Calculated properties

crystal	space group	system	theory	solution energy of P on the C site [eV]	solution energy of P on the C site at saturation [eV]	relaxation volume of P on the C site [Å3]
C$_{3}$MoTi$_{3}$	Cmcm, #63	dilute solid solution of phosphorus	r2SCAN	0.29	2.24	11.0
Al$_{3}$C$_{4}$Zr$_{2}$	P6$_{3}$/mmc, #194	dilute solid solution of phosphorus	r2SCAN	-0.42	0.97	11.6
Ti7TaC8	Fm-3m	dilute P solute	r2SCAN	-0.08	1.59	9.6
Ti2NbC3	Pnma	dilute P solute	PBEsol	0.33	1.78	9.3
Zr5NbC5	C2/m	dilute P solute	r2SCAN	-1.37	1.37	11.8